First-principles data

TM predicts that the neutral selenium self-interstitial (Se_{i}) in HfTaSe in P4/nmm, #129 (24 atoms per supercell, pure elements as reference) (remark: doubtful: it includes the strain energy of another functional's geometry) has a formation energy of 2.44 eV.

r2SCAN+D3(BJ) predicts that a neutral Ir vacancy in Y3Ir2Ga9 in C2/m (28-atom cell, from the pure elements) (remark: doubtful: it includes the strain energy of another functional's geometry) has a formation energy of 1.34 eV.

N12 predicts that a neutral Hg vacancy (next to 1 Se and 3 Te) in Hg2Zn2SeTe3 in P3m1 (32-atom cell, from the pure elements) (remark: doubtful: it includes the strain energy of another functional's geometry) has a formation energy of 1.20 eV.

HSE predicts that a neutral missing niobium atom (v_{Nb}) (site 1 of 4) in TiNb15 in Pm-3m, #221 (supercell of 32 atoms, under titanium-rich conditions) (remark: doubtful: it includes the strain energy of another functional's geometry) has a formation energy of 2.59 eV.

r2SCAN+D3(BJ)-ATM+SOC gives a neutral missing tellurium atom (v_{Te}) (site 5 of 9) in Bi5SbTe9 in P3m1, #156 (45 atoms per supercell, pure elements as reference) a formation energy of 1.69 eV.

WC gives a neutral Al-on-In antisite in In2Al2P3As in Cmm2 (32-atom cell, from the pure elements) (remark: doubtful: it includes the strain energy of another functional's geometry) a formation energy of -0.67 eV.

PET-OMat-S (machine-learned potential) predicts that a neutral missing gallium atom (v_{Ga}) (14-fold site) in CrRh4Ga3 in R-3m, #166 (32 atoms per supercell, pure elements as reference) has a formation energy of 2.10 eV.

SOGGA gives a neutral missing iridium atom (v_{Ir}) in NbRuIr2 in P4/mmm, #123 (32 atoms per supercell, pure elements as reference) (remark: doubtful: it includes the strain energy of another functional's geometry) a formation energy of 3.99 eV.

PET-MAD-S 1.6 (machine-learned potential) gives neutral antisite yttrium on the magnesium sublattice (Y_{Mg}) in Mg3Y3PdAuCu in P3, #143 (27 atoms per supercell, pure elements as reference) a formation energy of 0.61 eV.

r2SCAN+SOC gives a neutral Ga vacancy (site 2 of 3) in Ca2Zn3Ga4Sn in P-4m2 (30-atom cell, from the pure elements) a formation energy of 1.29 eV.

GGA-PBEsol predicts that neutral antisite yttrium on the lanthanum sublattice (Y_{La}) in LaYCo2 in Amm2, #38 (28 atoms per supercell, pure elements as reference) has a formation energy of -0.31 eV.

rVV10 gives neutral antisite tellurium on the selenium sublattice (Te_{Se}) (site 3 of 4) in Zr3SSe4Te in P3m1, #156 (36 atoms per supercell, pure elements as reference) a formation energy of 0.78 eV.

GAM predicts that neutral antisite copper on the silver sublattice (Cu_{Ag}) in IrAgCu6 in P4/mmm, #123 (32 atoms per supercell, pure elements as reference) (remark: doubtful: it includes the strain energy of another functional's geometry) has a formation energy of -0.62 eV.

r²SCAN predicts that neutral antisite sulfur on the tin sublattice (S_{Sn}) (site 1 of 3) in Pb2Sn3HgS6 in P1, #1 (36 atoms per supercell, pure elements as reference) (remark: doubtful: it includes the strain energy of another functional's geometry) has a formation energy of 0.74 eV.

HSE gives a neutral missing chlorine atom (v_{Cl}) (site 1 of 2) in Ag2PbSnCl6 in R3, #146 (30 atoms per supercell, pure elements as reference) a formation energy of 3.02 eV.

SevenNet-l3i5 (machine-learned potential) gives a neutral Zn vacancy in Sc2HfZn6 in P6/mmm (27-atom cell, from the pure elements) a formation energy of 1.35 eV.

r2SCAN+D3(BJ) gives a neutral O interstitial in NaCd2GaO4 in I-42m (40-atom cell, from the pure elements) a formation energy of 1.26 eV.

MACE-MPA-0 (machine-learned potential) gives a neutral Se vacancy (site 2 of 3) in Cd2Hg2SSe3 in P3m1 (32-atom cell, from the pure elements) a formation energy of 1.74 eV.

r²SCAN predicts that a neutral missing iodine atom (v_{I}) (site 2 of 5) in Cs2Hg3I8 in Cm, #8 (26 atoms per supercell, pure elements as reference) has a formation energy of 1.93 eV.

DFT-LDA predicts that the neutral phosphorus self-interstitial (P_{i}) in YZrP2 in R-3m, #166 (28 atoms per supercell, pure elements as reference) (remark: doubtful: it includes the strain energy of another functional's geometry) has a formation energy of 2.60 eV.

r²SCAN predicts that a neutral F interstitial in Ag2HgSe2 in C2/m (35-atom cell, from the pure elements) has a formation energy of -1.77 eV.

r²SCAN gives neutral interstitial hydrogen (H_{i}) in Zr3AuC in Cmcm, #63 (30 atoms per supercell, pure elements as reference) a formation energy of -0.87 eV.

BLYP predicts that the neutral tin self-interstitial (Sn_{i}) in BaPdSn in P2_13, #198 (24 atoms per supercell, pure elements as reference) (remark: doubtful: it includes the strain energy of another functional's geometry) has a formation energy of 2.06 eV.

GGA-PBEsol predicts that the neutral calcium self-interstitial (Ca_{i}) in Ca6VO8 in I4/mmm, #139 (30 atoms per supercell, pure elements as reference) has a formation energy of -1.74 eV.

PET-OMat-S (machine-learned potential) gives a neutral Co interstitial in CoTeBr in C2/m (36-atom cell, from the pure elements) (remark: doubtful: it includes the strain energy of another functional's geometry) a formation energy of 1.42 eV.

AM05 predicts that a neutral missing sulfur atom (v_{S}) in Ca4Sb2S in I-42d, #122 (28 atoms per supercell, pure elements as reference) (remark: doubtful: it includes the strain energy of another functional's geometry) has a formation energy of 4.51 eV.

GGA-PBEsol predicts that neutral antisite tellurium on the titanium sublattice (Te_{Ti}) in half-Heusler TiFeTe (48 atoms per supercell, pure elements as reference) has a formation energy of 3.21 eV.

PET-OMat-S (machine-learned potential) predicts that neutral antisite gallium on the iron sublattice (Ga_{Fe}) in Mn6FeGaN2 in Fm-3m, #225 (40 atoms per supercell, pure elements as reference) has a formation energy of -0.95 eV.

r²SCAN gives a neutral missing arsenic atom (v_{As}) in CsNa2As in Pmmn, #59 (32 atoms per supercell, pure elements as reference) a formation energy of 3.19 eV.

GGA-PBEsol predicts that a neutral missing oxygen atom (v_{O}) (site 3 of 7) in rubidium hexatitanate in C2/m, #12 (42 atoms per supercell, pure elements as reference) has a formation energy of 5.73 eV.

SevenNet-l3i5 (machine-learned potential) gives a neutral missing oxygen atom (v_{O}) (2-fold site) in BaO8Cl2 in Fddd, #70 (44 atoms per supercell, pure elements as reference) a formation energy of -0.05 eV.

r²SCAN gives neutral antisite silver on the copper sublattice (Ag_{Cu}) in LaAgCuGe2 in I-4m2, #119 (25 atoms per supercell, pure elements as reference) a formation energy of 0.07 eV.